H-terminated Si(100)-(2×1) (one H per dimer atom), one impact of a neutral 50 eV Ar atom, incident along the normal, on a line that passes 1.92 Å from Si 1.2 Å below the top and 0.14 Å from Si 2.5 Å below the top, slab at 0 K by r2SCAN molecular dynamics (remark: not checked against measurements; the slab is thin for this impact; one trajectory, not a mean) => kinetic energy of the Si ejected from the back 23.39 eV, exit angle of the Si ejected from the back (from the normal) 10 degrees